Calculated properties

As measured, the (110) surface of GaP (F-43m) has a surface energy of 1.9 J/m² (zinc-blende, (110) face). According to PBE, the zinc blende GaP(110) surface (17.5 Å thick film) has an E_surf of 0.75 J/m2. At the PBEsol level, the TiRu2Al(110) surface (P4/mmm) (6.4 Å thick film) shows an E_surf of 2.70 J/m2. According to PBEsol, the Ta2O5(010) surface (Cmmm) (19.5 Å thick film) has an E_surf of 0.75 J/m2. Measurements on In (I4/mmm) find a mean surface energy of 0.674 J/m² (high temperature, near melting point). At the PBEsol level, the In(001) surface (I4/mmm) (13.7 Å thick film) (remark: doubtful: it includes the strain energy of another functional's geometry) shows an E_surf of 0.53 J/m2. At the PBEsol level, the (001) surface of InBi (P4/nmm) (9.8 Å film) shows an E_surf of 0.30 J/m2. At the PBEsol level, the (11-20) surface of La2SbBi (R-3m) (6.9 Å film) shows an E_surf of 1.05 J/m2. At the PBEsol level, the Al2AsSb(11-20) surface (R3m) (8.4 Å thick film) shows an E_surf of 0.64 J/m2. At the PBE level, the LiLaVO4(100) surface (P4/nmm) (5.7 Å thick film) shows an E_surf of 0.80 J/m2.